* In2AgAu6, (100) film, around 9 angstroms thick, outermost indium swapped out for cadmium: HSE06 work function 4.33 eV